Calculated properties

La$_2$Te$_4$O$_{11}$ (C2/c, no. 15), 600 K
functional: r²SCAN
phononic part of the thermal conductivity: 1.0 W/m·K
isotope-pure lattice thermal conductivity (LTC): 1.0 W/m·K
lattice thermal conductivity of a polycrystal with 100 nm grains: 0.98 W/m·K
lattice component of thermal diffusivity: 0.44 mm²/s
heat capacity at constant volume (C$_v$): 2.41 MJ/(m³ K)
heat-capacity-weighted relative anharmonic linewidth (% of phonon frequency): 7.3